Calculated properties

According to rev-vdW-DF2//r²SCAN+rVV10, the reaction SiH4(g) + H* → SiH3* + H2(g) (exchange with a surface group; the molecule's Si atom gives one of its own H atoms to the leaving group, and takes the surface's) at a surface Si atom on H-terminated Si(001)-(2×1) under −1.5% biaxial strain (A = 2.29 nm² per surface cell) (remark: not checked against measurements) has an E_a (relative to the adsorbed state) of 2.28 eV, a transition state energy with respect to the isolated reactants of 2.10 eV, a reverse reaction barrier relative to the adsorbed product state of 2.34 eV and an energetic span δE, max(E_j − E_i) with state j after state i, desorption included of 2.28 eV. According to HSE06-D3(BJ)//r²SCAN+rVV10, the reaction Mo(CO)5* + H2 → Mo(CO)5(H2) (which leaves the surface) on amorphous SiO2 with 4.1 OH per nm², carrying the product of Mo(CO)6 → Mo(CO)5* + CO (1.45 nm² cell) (remark: not checked against measurements; one patch of a glass that a learned potential made; the slab has a lower form) has an activation energy E_a referenced to the adsorbed state of 0.39 eV, a TS energy relative to separated reactants of 0.29 eV, a reaction energy from the separated reactants to the adsorbed products of -0.09 eV, a ΔE, separated reactants → separated products of 0.88 eV and an energy required to desorb the gaseous product of 0.97 eV.